Within r2SCAN+rVV10 with HSE06 band edges, the monoclinic Zn3Mo2O9(101)/orthorhombic PtO2(110) interface, coincidence cell 2 is found to have a valence offset (film less substrate) of -0.335 eV and a conduction offset (film less substrate) of 1.96 eV.
Pn-3m Cu2O(110) on I-42d ZnSnSb2(100) was studied in r2SCAN+rVV10 with HSE06 band edges, where its valence offset (film less substrate) equals -0.692 eV and its conduction offset (film less substrate) equals 0.898 eV.